{"formula": "Mg3Y3CuSi2", "sg": "P-62m", "case": "(10-10) surface, 18.5 Å film", "xc": "DFT-HSE06", "near-Fermi-level density of states (DOS, window half-width ≈ 0.2 eV) [states/eV per atom]": 0.321}
{"formula": "ZrBrCl", "sg": "R3m", "case": "two-dimensional structure, 3 layers", "xc": "rVV10", "remark": "doubtful", "electron affinity [eV]": 4.10}
{"formula": "Pt2SnS2Se4", "sg": "P3m1", "case": "V(S)^0 (next to 3 Sn), 36-atom cell", "xc": "rVV10", "near-Fermi-level density of states (DOS, window half-width ≈ 0.4 eV) [states/eV per atom]": 0.207}
{"formula": "V3Ti5C2N2", "sg": "Cm", "case": "(010) slab, 6.8 Å film", "xc": "PET-OMat-S (machine-learned potential)", "γ_surf [J m⁻²]": 2.19}
{"formula": "intermetallic SrCo2Ga2", "sg": "P4/nmm", "case": "(100) slab, 4.2 Å film", "xc": "DFT-r2SCAN", "magnetic moment per atom [Bohr magnetons per atom]": 0.49}
{"formula": "PoBiBr", "sg": "P3m1", "case": "two-dimensional structure, 1 layer", "xc": "rVV10", "energy of cleavage [J m⁻²]": 0.42}
{"formula": "BiMnSe2Br", "sg": "Pnma", "case": "(010) slab, 8.0 Å film", "xc": "DFT-PBEsol", "remark": "not the ground state", "largest on-site spin moment [Bohr magnetons]": 4.300}
{"formula": "Sr", "sg": "Im-3m", "case": "(111) slab, 8.1 Å film", "xc": "WC", "γ_surf [J m⁻²]": 0.74}
{"formula": "Sc4As2PS", "sg": "Imma", "xc": "DFT-r2SCAN", "mean interatomic distance between phosphorus and its 6 nearest neighbouring atoms [Å]": 2.686}
{"formula": "intermetallic RhPd4Ni4", "sg": "I4/mmm", "case": "(110) slab, 22.4 Å film", "xc": "DFT-r2SCAN", "near-Fermi-level density of states (DOS, window half-width ≈ 0.2 eV) [states/eV per atom]": 0.981, "spin polarisation of the electronic states near the Fermi level [%]": -71.99, "largest on-site spin moment [Bohr magnetons]": 1.097}
{"formula": "Cd4MnS4Se", "sg": "I-4", "xc": "DFT-PBEsol", "lowest optical phonon frequency at Γ (imaginary shown as negative) [cm-1]": 51.92}
{"formula": "PtSnS2Te2", "sg": "Pm", "case": "S(i)^0, 24-atom cell", "xc": "r2SCAN+D3(BJ)", "maximum change in position of a host atom [Å]": 0.664}